Within HSE06, a neutral In-on-Ga antisite (site 1 of 3) in InGaAsSb (space group Cm) (36-atom cell) is found to have a calculated gap between filled and empty levels of 0.118 eV.
Within optB88-vdW, Mg$_2$VO$_4$ (space group Fd$\bar{3}$m, #227) is found to have a density of states within about 0.4 eV of the Fermi level of 0.371 states/eV per atom, a spin polarisation near the Fermi level of 99.88 % and a largest spin moment on one atom of 0.953 μB.
Within r2SCAN, a neutral Nb-site vacancy (V$_{\mathrm{Nb}}$) in TaNbWMo (space group Cmm2, #35) (36 atoms per supercell) is found to have a density of states within about 0.4 eV of the Fermi level of 0.715 states/eV per atom.
Within r2SCAN, Si substituting for In (Si$_{\mathrm{In}}$) in InTe-II (1 of 16 replaced) is found to have a lattice constant a of 6.209 Å, a mean distance from the doped site to its 6 nearest neighbours of 3.003 Å and a change in volume per atom of -1.043 %.
La2Ru3Ni (space group R-3m) was studied in LDA, where its density of states within about 0.4 eV of the Fermi level equals 0.974 states/eV per atom.
A neutral Sn antisite on the Ti site (Sn$_{\mathrm{Ti}}$) in ZrTi$_2$SnSe$_8$ (space group C2/m, #12) (36 atoms per supercell) was studied in rVV10, where its density of states within about 0.4 eV of the Fermi level equals 0.349 states/eV per atom.
The (001) face of TaV$_2$N (space group C2/m, #12) (d$_{slab}$ = 8.4 Å) was studied in r2SCAN (remark: doubtful), where its net magnetic moment equals 0.36 μB per atom.
Within HSE06, a neutral Ca-site vacancy (V$_{\mathrm{Ca}}$) in Ca$_2$AsI (space group R$\bar{3}$m, #166) (28-atom simulation cell, with respect to the elemental phases) (remark: doubtful: it includes the strain energy of another functional's geometry) is found to have a formation energy of 4.69 eV.
Within PBEsol, Hf2FePtSb2 (space group I-42d) is found to have a calculated smallest direct gap of 1.239 eV.
Within r2SCAN, the (100) face of SrHfPt (space group P4/nmm, #129) (d$_{slab}$ = 9.3 Å) is found to have a surface energy of 1.19 J/m².
Within SOGGA, Y$_7$Ni$_2$Se$_2$ (space group Imm2, #44) is found to have a density of states within about 0.4 eV of the Fermi level of 0.909 states/eV per atom.
Within PBEsol, the (100) face of IrPd$_3$ (space group I4/mmm, #139) (d$_{slab}$ = 3.9 Å) is found to have a density of states within about 0.2 eV of the Fermi level of 2.097 states/eV per atom.
Within HLE17, Pd substituting for Nb (Pd$_{\mathrm{Nb}}$) in fergusonite LaNbO$_4$ (1 of 4 replaced) is found to have a net spin moment of the cell of 1.006 μB and a largest spin moment on one atom of 0.233 μB.
Sr substituting for La (Sr$_{\mathrm{La}}$) (site 1 of 2) in La$_4$MnOSe$_6$ (space group P6$_3$mc, #186) (1 of 8 replaced) was studied in MN15 (remark: doubtful), where its calculated gap between filled and empty levels equals 0.000 eV.
The (010) surface of RbO2F2 (space group C2/m) (8.8 Å film) was studied in optB86b-vdW, where its electron affinity equals 5.41 eV.
Within PBEsol, the (010) face of NpPt (space group Cmcm, #63) (d$_{slab}$ = 15.4 Å) is found to have a density of states within about 0.2 eV of the Fermi level of 3.874 states/eV per atom, a spin polarisation near the Fermi level of 84.25 % and a largest spin moment on one atom of 3.638 μB.